First-principles data

Formula	Symmetry	Case	Method	Remark	Result
wurtzite carborundum	-	Li<sub>i</sub> defect	r²SCAN with HSE06 band edges	-	charge-state transition level (+1/0) referenced to the VBM 3.12 eV; charge-state transition level (+1/0) under the CBM 0.05 eV
monoclinic RbTaO3	C2/m	C on O's site, site 4i at 0.12 0 0.45	HSE06	-	charge-state transition level (+4/+3) referenced to the VBM 1.97 eV; charge-state transition level (+4/+3) under the CBM 3.16 eV; charge-state transition level (+3/+2) referenced to the VBM 2.90 eV; charge-state transition level (+3/+2) under the CBM 2.23 eV; charge-state transition level (+2/+1) referenced to the VBM 3.02 eV; charge-state transition level (+2/+1) under the CBM 2.11 eV
orthorhombic BaB<sub>2</sub>Se<sub>6</sub>	Cmce	P<sub>Se</sub> defect, 16g (0.21, 0.19, 0.59)	HSE06	-	charge-state transition level (+1/0) referenced to the VBM 0.87 eV; charge-state transition level (+1/0) under the CBM 1.84 eV; charge-state transition level (0/-1) referenced to the VBM 1.17 eV; charge-state transition level (0/-1) under the CBM 1.54 eV
rhombohedral LaMg<sub>3</sub>Bi<sub>3</sub>	R-3	Te<sub>Bi</sub> defect	HSE06	further charges may be stable	charge-state transition level (+1/0) referenced to the VBM 1.03 eV; charge-state transition level (+1/0) under the CBM 0.01 eV
Os2Si3	Pbcn	Ga on Si's site, site 8d at 0.13 0.4 0.4	r²SCAN with HSE06 band edges	-	charge-state transition level (0/-1) referenced to the VBM 0.00 eV; charge-state transition level (0/-1) under the CBM 1.42 eV
orthorhombic Tm<sub>3</sub>B<sub>5</sub>O<sub>12</sub>	Pmna	Ge<sub>B</sub> defect, 4h site at (0, 0.46, 0.85)	r²SCAN with HSE06 band edges	further charges may be stable; 4f levels left out	charge-state transition level (+1/-1) referenced to the VBM 5.10 eV; charge-state transition level (+1/-1) under the CBM 2.07 eV
orthorhombic BaAl<sub>4</sub>O<sub>7</sub>	Pnma	Mg<sub>Al</sub> defect, 8d site (0.16, 0.0, 0.8)	r²SCAN with HSE06 band edges	further charges may be stable	charge-state transition level (0/-1) referenced to the VBM 1.86 eV; charge-state transition level (0/-1) under the CBM 4.17 eV
anatase TiO2	I41/amd	Al on Ti's site	HSE06	the host may rearrange around Al_Ti(+1)	charge-state transition level (+1/0) referenced to the VBM 0.61 eV; charge-state transition level (+1/0) under the CBM 3.04 eV
SrGa2O4	P21	Si on Ga's site, site 2a at 0.22 0.67 0.72	r²SCAN with HSE06 band edges	-	charge-state transition level (+1/0) referenced to the VBM 4.75 eV; charge-state transition level (+1/0) under the CBM 0.06 eV
calcite-type ScBO3	R-3c	Eu on Sc's site	r²SCAN with HSE06 band edges	-	charge-state transition level (+1/0) referenced to the VBM 1.08 eV; charge-state transition level (+1/0) under the CBM 5.22 eV; charge-state transition level (0/-1) referenced to the VBM 4.27 eV; charge-state transition level (0/-1) under the CBM 2.03 eV
orthorhombic CaAl<sub>4</sub>S<sub>7</sub>	Pmn2<sub>1</sub>	V<sub>S</sub> defect, on the 4b lattice site at 0.12, 0.31, 0.31	HSE06	further charges may be stable	charge-state transition level (+2/0) referenced to the VBM 1.64 eV; charge-state transition level (+2/0) under the CBM 2.88 eV; charge-state transition level (0/-2) referenced to the VBM 3.98 eV; charge-state transition level (0/-2) under the CBM 0.54 eV
TeSe2	R-3m	interstitial H	r²SCAN+rVV10 with HSE06 band edges	-	charge-state transition level (+1/0) referenced to the VBM 0.41 eV; charge-state transition level (+1/0) under the CBM 0.00 eV
rhombohedral LaSb<sub>5</sub>O<sub>12</sub>	R-3m	N<sub>O</sub> defect, 18h site at (0.13, 0.87, 0.72)	r²SCAN with HSE06 band edges	-	charge-state transition level (0/-1) referenced to the VBM 2.09 eV; charge-state transition level (0/-1) under the CBM 2.61 eV
Ni2Sc2O7	Fd-3m	Mg on Sc's site	r²SCAN with HSE06 band edges	-	charge-state transition level (0/-1) referenced to the VBM 0.77 eV; charge-state transition level (0/-1) under the CBM 1.24 eV
trigonal ScTiSbO<sub>6</sub>	P-31c	Si<sub>Sb</sub> defect	HSE06	-	charge-state transition level (0/-1) referenced to the VBM 1.04 eV; charge-state transition level (0/-1) under the CBM 3.39 eV
LaAsO4	I41/a	Zr on La's site	r²SCAN with HSE06 band edges	further charges may be stable	charge-state transition level (+1/-1) referenced to the VBM 3.99 eV; charge-state transition level (+1/-1) under the CBM 2.29 eV
orthorhombic Li<sub>2</sub>PdO<sub>2</sub>	Immm	Li<sub>i</sub> defect	r²SCAN with HSE06 band edges	further charges may be stable	charge-state transition level (+1/0) referenced to the VBM 2.16 eV; charge-state transition level (+1/0) under the CBM 1.04 eV
monoclinic CaV<sub>2</sub>O<sub>6</sub> (calcium metavanadate)	C2/m	Li<sub>Ca</sub> defect	HSE06	further charges may be stable	charge-state transition level (0/-1) referenced to the VBM 0.75 eV; charge-state transition level (0/-1) under the CBM 3.75 eV
Mo2Se3S	P3m1	S vacancy	DD-RSH-CAM	-	charge-state transition level (0/-1) referenced to the VBM 0.72 eV; charge-state transition level (0/-1) under the CBM 0.51 eV
pyrite-type platinum dinitride	-	C<sub>N</sub> defect	r²SCAN with HSE06 band edges	-	charge-state transition level (0/-1) referenced to the VBM 0.01 eV; charge-state transition level (0/-1) under the CBM 2.43 eV
anti-Ruddlesden-Popper Ca<sub>4</sub>Sb<sub>2</sub>O	I4/mmm	N<sub>O</sub> defect	HSE06	-	charge-state transition level (0/-1) referenced to the VBM 0.01 eV; charge-state transition level (0/-1) under the CBM 1.53 eV
beta-Ga2O3	C2/m	Br on O's site, site 4i at 0.16 0 0.61	DD-RSH-CAM	further charges may be stable	charge-state transition level (+1/0) referenced to the VBM 5.70 eV; charge-state transition level (+1/0) under the CBM 0.03 eV
Sr5Ga6O14	P21/c	O vacancy, site 4e at 0.1 0.18 0.84	r²SCAN with HSE06 band edges	further charges may be stable	charge-state transition level (+2/0) referenced to the VBM 2.67 eV; charge-state transition level (+2/0) under the CBM 2.09 eV
tetragonal HfSiO<sub>4</sub> (hafnium(IV) silicate)	I4<sub>1</sub>/amd	Ti<sub>Hf</sub>-V<sub>Si</sub>	PBE0	Ti_Hf–v_Si(-4) may not be converged; the host may rearrange around Ti_Hf–v_Si(-5); Ti_Hf–v_Si(-5) may not be converged; Ti_Hf–v_Si can rearrange into a lower defect	charge-state transition level (-4/-5) referenced to the VBM 6.27 eV
AgSnO(AsO4)	C2/c	Sn vacancy (V_{Sn})	r²SCAN with HSE06 band edges	-	charge-state transition level (-1/-2) referenced to the VBM 0.41 eV; charge-state transition level (-1/-2) under the CBM 1.88 eV
orthorhombic SrSnO<sub>3</sub> (strontium tin oxide)	Imma	O<sub>i</sub> defect	r²SCAN with HSE06 band edges	further charges may be stable; The perfect crystal gains by a distortion that a defect or a carrier set off in another calculation, so it is probably unstable at 0 K, and these numbers are for the undistorted form	charge-state transition level (+1/0) referenced to the VBM 1.04 eV; charge-state transition level (+1/0) under the CBM 2.43 eV; charge-state transition level (0/-2) referenced to the VBM 2.77 eV; charge-state transition level (0/-2) under the CBM 0.70 eV
orthorhombic MgSO<sub>4</sub> (anhydrous magnesium sulfate)	Cmcm	Li<sub>Mg</sub> defect	HSE06	further charges may be stable	charge-state transition level (0/-1) referenced to the VBM 0.72 eV; charge-state transition level (0/-1) under the CBM 7.07 eV
wurtzite gallium mononitride	P6<sub>3</sub>mc	C<sub>N</sub>-C<sub>N</sub>	HSE06	-	charge-state transition level (+2/-1) referenced to the VBM 1.04 eV; charge-state transition level (+2/-1) under the CBM 2.16 eV; charge-state transition level (-1/-2) referenced to the VBM 1.69 eV; charge-state transition level (-1/-2) under the CBM 1.51 eV
rock-salt CdS	Fm-3m	Cd on S's site	HSE06	-	charge-state transition level (+2/+1) referenced to the VBM 1.22 eV; charge-state transition level (+2/+1) under the CBM 0.01 eV; charge-state transition level (+1/0) referenced to the VBM 1.24 eV; charge-state transition level (+1/0) under the CBM 0.00 eV
alpha-Mg2V2O7	P21/c	interstitial H	DD-RSH-CAM	-	charge-state transition level (+1/0) referenced to the VBM 2.72 eV; charge-state transition level (+1/0) under the CBM 3.95 eV
Ag2HgGeS4	I-42m	Li on Hg's site	r²SCAN with HSE06 band edges	-	charge-state transition level (0/-1) referenced to the VBM 0.05 eV; charge-state transition level (0/-1) under the CBM 1.18 eV
CaBi6V4O20	P-1	Co on V's site, site 2i at 0.34 0.38 0.25	HSE06	-	charge-state transition level (+1/0) referenced to the VBM 0.30 eV; charge-state transition level (+1/0) under the CBM 3.68 eV; charge-state transition level (0/-1) referenced to the VBM 0.66 eV; charge-state transition level (0/-1) under the CBM 3.32 eV; charge-state transition level (-1/-2) referenced to the VBM 1.56 eV; charge-state transition level (-1/-2) under the CBM 2.42 eV